{"formula": "Ni2CuIn", "sg": "Fm-3m, cubic", "xc": "MS-B86bl", "formation energy [eV per atom]": -0.04}